First-principles data

Within PET-OMAD-S (machine-learned potential), In₄Ga₂N₃As₃ [No. 8] is found to have a Hill shear modulus of 34.22 GPa and a Hill-averaged Young's modulus of 90.58 GPa.

Within EAM (force field), Fe₃Co₃Pd₂Ni₄ [No. 8] is found to have a Hill shear modulus of 51.23 GPa, a Hill-averaged Young's modulus of 138.3 GPa, a Poisson's ratio from the Hill-averaged bulk and shear moduli of 0.350, a longitudinal wave velocity of the polycrystalline aggregate of 4.903 km s⁻¹, a S-wave velocity of the polycrystalline material of 2.357 km s⁻¹ and a Debye temperature derived from elastic moduli of 345.7 K.